First-principles data

[DD-PBE0] O-site N dopant in low-density a-InGaZnO4 (4.75 g/cc), O site originally coordinated by Ga (1.82 Å) and two In (2.07 and 2.17 Å) (remark: a learned potential made the glass; not checked against measurements, and a related check on crystals missed; a single hole may be bound too weakly; one site in one model): effective Hubbard correlation energy U of the defect = 1.54 eV